First-principles data

When In substituting for Ge in GeSb2Se2Te2 (space group R3m) (1 of 4 replaced) is calculated with rev-vdW-DF2, the substitution energy E_sub is -0.40 eV.
We ran SevenNet-l3i5 (machine-learned potential) on a neutral interstitial Li atom in BaZnPF (space group P4/nmm) (32-atom supercell, referenced to the pure elements) and found that its E_f is -0.07 eV.
When the B-type yttria (100) surface (film 11.3 angstroms in thickness) is calculated with DFT-r2SCAN (remark: doubtful: it includes the strain energy of another functional's geometry), the specific surface energy is 1.30 J/m². Experiment gives Y2O3 (monoclinic, C2/m) a mean surface energy of 2.78 J/m² (surface enthalpy).
When the neutral O vacancy in a sheet of H2CdO2 (supercell of 35 atoms) is calculated with DFT (LDA) (remark: doubtful), the VBM depth below vacuum is 4.40 eV.
We ran DFT-PBE on the 2H-silicon (0001) surface (6.3 Å layer with hydrogen surface passivation) and found that its VBM depth below vacuum is 4.79 eV.
When the neutral W vacancy in WP (tungsten phosphide) (space group P-6m2) (supercell size: 36 atoms, chemical potential limit: P-rich) is calculated with DFT-PBEsol, the E_f is 0.13 eV.
We ran DFT-PBE on a (11-20) slab of TaNbC (slab thickness of about 9 Å) and found that its E_vac − EF is 3.52 eV.
We ran DFT-PBE on an isolated sheet of BiSbSeSTe and found that its conduction band minimum below the vacuum level is 4.70 eV.
We ran r2SCAN+rVV10 on the bcc molybdenum (001) surface (film 9.4 angstroms in thickness) (remark: doubtful: it includes the strain energy of another functional's geometry) and found that its specific surface energy is 3.81 J/m². When Mo (bcc, Im-3m) is measured, the mean surface energy is 2.2 J/m².
We ran DFT-PBEsol on the (001) surface of Ni3Sn2Sb2 (space group C2/m) (5.0 Å film) and found that its DOS within ~0.2 eV of EF is 0.588 states/eV per atom.
We ran HSE06@PBE on the ferroelectric orthorhombic hafnia (010) surface (film 5.0 angstroms in thickness) and found that its VBM depth below vacuum is 8.39 eV.
We ran PET-OMAD-S (machine-learned potential) on Bi substituting for Te (next to 3 Re) in ReMoS2Te2 (space group P3m1) (1 in 8) (remark: doubtful: it includes the strain energy of another functional's geometry) and found that its substitution energy E_sub is -0.07 eV.
When an isolated sheet of hexagonal gallium(II) telluride (1 monolayer) is calculated with PBE+D3(BJ), the cleavage energy Ecl is 0.31 J/m².
When Ca2AsP5 (space group Cm) is calculated with optB88-vdW, the mean atomic volume is 21.0 Å³ per atom.
We ran DFT-r2SCAN on the HfThSi2O8 (100) surface (space group I-4m2) (film 10.3 angstroms in thickness) and found that its specific surface energy is 0.87 J/m².
When the Cu2GaBi (11-20) surface (space group P-6m2) (film 6.1 angstroms in thickness) is calculated with DFT-PBEsol, the DOS within ~0.2 eV of EF is 0.616 states/eV per atom.
We ran PBE+D3(BJ) on a sheet of ZrMo2O8 (space group P-3m1) (2 layers) and found that its mean nearest-neighbour distance is 1.782 Å, its distance between the outermost atomic planes is 12.93 Å and its avg. interlayer spacing is 6.007 Å.
When As substituting for S in tetragonal platinum monosulfide (doped at 1 in 16, biaxially strained by -1% in the (001) plane) is calculated with DFT-PBEsol, the substitution energy E_sub is 1.27 eV.
When the HfZrTi2N4 (11-20) surface (space group R-3m) (film 7.8 angstroms in thickness) is calculated with DFT-PBE, the DOS within ~0.2 eV of EF is 0.545 states/eV per atom.
We ran DFT (LDA) on the (110) surface of Sr (strontium) (space group Im-3m) (film 13.2 angstroms in thickness) (remark: doubtful) and found that its DOS within ~0.2 eV of EF is 1.044 states/eV per atom.
When HfTiSSe3 (space group C2/m) is calculated with DFT-r2SCAN (remark: doubtful: it includes the strain energy of another functional's geometry), the E_f is -1.49 eV per atom.
When the neutral S vacancy in TaWS2Se2 (space group P-6m2) (24-atom supercell, referenced to the pure elements) is calculated with PBE+D3(BJ), the E_f is 4.02 eV.
We ran DFT-PBE on the (110) surface of ZrSiO4 (space group F-43m) (5.8 Å film) and found that its conduction band minimum below the vacuum level is 4.19 eV.
We ran DFT-PBEsol on the Ga2CO (11-20) surface (space group R3m) (film 6.6 angstroms in thickness) and found that its conduction band minimum below the vacuum level is 5.08 eV.